Computed values

* MgHf<sub>3</sub>Ir<sub>2</sub>NiIn<sub>2</sub> (Amm2): PBEsol average volume per atom 17.6 Å³/atom
* As<sub>8</sub>O<sub>8</sub>Te<sub>3</sub>S (P4/mmm): PBEsol average volume per atom 14.9 Å³/atom
* LaYSbAs (R3m): optB88-vdW average volume per atom 29.9 Å³/atom
* Zr<sub>5</sub>Zn<sub>2</sub>C<sub>3</sub> (R-3m): HSE06 average volume per atom 16.4 Å³/atom
* RhPt<sub>3</sub> (Pm-3m), (001) in-plane biaxial strain of +2.4%: HSE06 average volume per atom 14.9 Å³/atom
* VMo<sub>5</sub>N<sub>3</sub> (P3m1): PBEsol average volume per atom 11.5 Å³/atom
* Ba<sub>3</sub>CaS<sub>4</sub> (P4/mmm): PBEsol average volume per atom 29.7 Å³/atom
* Lu<sub>2</sub>AlNbO<sub>7</sub> (Cm), (001) in-plane biaxial strain of +1.6%: vdW-DF-cx average volume per atom 14.4 Å³/atom